DFT results

With HSE, we obtain for BaLaAgSe<sub>3</sub> (space group Cmcm) a computed bandgap energy of 2.26 eV.
Calculations on V<sub>6</sub>O<sub>11</sub>F (space group P1) with r2SCAN+U yield an n-type DOS effective mass of 3.2 m₀, an effective density of states for electrons at T = 300 K of 1.5e+20 per cm³, an E(next same-spin CB) − E(lowest CB) of 0.01 eV, a hole effective mass m<sub>h</sub>* of 3.3 m₀, a hole density-of-states effective mass of 3.2 m₀ and a valence-band effective DOS at 300 K of 1.4e+20 per cm³.
Calculations on Sb<sub>5</sub>O<sub>7</sub>I (space group P-62c) with r2SCAN+rVV10 yield an average net Bader charge per Sb atom of 1.94 e, an average net Bader charge per O atom of -1.30 e and an average net Bader charge per I atom of -0.65 e.
Calculations on CaPtCd (space group Pnma) with r²SCAN yield an imaginary dielectric function ε<sub>2</sub> (interband only) at 0.5 eV of 43, an imaginary dielectric function ε<sub>2</sub> (interband only) at 0.75 eV of 39, an imaginary dielectric function ε<sub>2</sub> (interband only) at 1 eV of 27, an imaginary dielectric function ε<sub>2</sub> (interband only) at 1.25 eV of 21, an imaginary dielectric function ε<sub>2</sub> (interband only) at 1.5 eV of 17 and an imaginary dielectric function ε<sub>2</sub> (interband only) at 2 eV of 15.
Calculations on tetragonal TaO(PO<sub>4</sub>) with r²SCAN yield a band gap E<sub>g</sub> neglecting spin-orbit coupling (r2SCAN) of 4.42 eV.
Calculations on Ni<sub>3</sub>AsSe (space group Pmc2<sub>1</sub>) with r²SCAN yield a maximum ρλ over the transport axes of 30.4 ×10⁻¹⁶ Ω m².
Calculations on Mg8Rh2In (space group C2/m) with r²SCAN yield an elastic constant C<sub>46</sub> of 3.6 GPa.
With r2SCAN+rVV10 shifted to the HSE06 gap, we obtain for C13H12BF2N3 (space group P-1) a refractive index (589 nm, 55° from c) of 1.54, a refractive index (589 nm, 51° from c) of 1.94 and a refractive index n at 25° from [010] (λ = 589 nm) of 2.68.
With r2SCAN+rVV10, we obtain for NpCl<sub>6</sub> (space group R-3) an occupation n_6d per Np atom of 2.6, an occupation n_5f per Np atom of 3.8, a neptunium 5f band centre (filled states only, valence band top at zero) of -0.93 eV, an occupation n_3p per Cl atom of 5.1 and a chlorine 3p band centre (filled states only, valence band top at zero) of -1.33 eV.
With r²SCAN, we obtain for Ca<sub>2</sub>MgGe<sub>2</sub> (space group P4/mbm) a reflectance at 450 nm of 45 %, a reflectance at 550 nm of 38 %, a reflectance at 633 nm of 35 % and a reflectance at 650 nm of 38 %.
With r2SCAN+rVV10, we obtain for TaHTeSe (space group R3m) a magnitude of the H quadrupole coupling constant of 0.044 MHz, a highest H NQR frequency of 0.033 MHz, a V<sub>zz</sub>(Te) of -6.17 ×10²¹ V/m², an EFG asymmetry parameter η at the Te site of 0.00, a V<sub>zz</sub>(Se) of -2.15 ×10²¹ V/m² and an EFG asymmetry parameter η at the Se site of 0.00.
Calculations on ordered SnSb<sub>0.8</sub>As<sub>0.2</sub> (space group I4/mmm) with r2SCAN+rVV10 yield a real part of the dielectric constant at a wavelength of 633 nm of -34 and an Im(ε) at 633 nm of 27.
With r²SCAN, we obtain for SrRh<sub>3</sub>Si<sub>2</sub> (space group P6/mmm) a V<sub>zz</sub>(Sr) of 7.63 ×10²¹ V/m², an EFG asymmetry parameter η at the Sr site of 0.00, a magnitude of the Sr quadrupole coupling constant of 56.3 MHz, a highest Sr NQR frequency of 9.38 MHz, a V<sub>zz</sub>(Rh) of 5.03 ×10²¹ V/m² and an EFG asymmetry parameter η at the Rh site of 0.08.
Calculations on Ag<sub>2</sub>ZnAl (space group P2/m) with r²SCAN yield a density of electronic states at ε<sub>F</sub> of 0.26 per eV per atom.
Calculations on BaPd4Si4 (space group I4/m) with r²SCAN yield a bulk modulus K of 115 GPa.
Calculations on C10H8CdCl2N2 (space group Pban) with r2SCAN+rVV10 yield a conduction-band effective mass along c of 2.0 m₀ and a m<sub>e</sub>*[100] of 26 m₀.
Calculations on Zr<sub>5</sub>Ge<sub>2</sub>Si<sub>2</sub> (space group Cmce) with r²SCAN (remark: elastically unstable) yield a mass density of 6.30 g/cm^3.
With r²SCAN, we obtain for Fe<sub>5</sub>Ga<sub>2</sub>Si (space group I4/mmm) an average Bader volume per Fe atom of 11.4 Å³, an average Bader volume per Ga atom of 13.4 Å³ and an average Bader volume per Si atom of 14.0 Å³.
Calculations on La<sub>2</sub>Rh<sub>4</sub>IrB<sub>4</sub> (space group Fmmm) with r²SCAN yield a bulk modulus K of 196 GPa.
With r²SCAN, we obtain for Sc<sub>6</sub>AsS<sub>5</sub> (space group C2/m) an average net Bader charge per Sc atom of 1.64 e, an average net Bader charge per As atom of -1.82 e and an average net Bader charge per S atom of -1.60 e.
With r²SCAN, we obtain for Hf<sub>3</sub>V<sub>8</sub>Mo (space group R3m) a maximum ρλ over the transport axes of 18.6 ×10⁻¹⁶ Ω m² and a spin polarization of the current of 38 %.
With r2SCAN+rVV10, we obtain for BaLaBi<sub>2</sub>S<sub>6</sub> (space group P2<sub>1</sub>/c) an average volume per atom of 25.6 Å3/atom.
With r²SCAN, we obtain for LaPtTl (space group P-62m) a bandwidth of hyperbolic dispersion of 0.00 eV and an average imaginary part of the interband relative permittivity (800–2500 nm) of 31.
With r²SCAN, we obtain for ScTi2GaN (space group P4/mmm) an average volume per atom of 14.7 Å3/atom.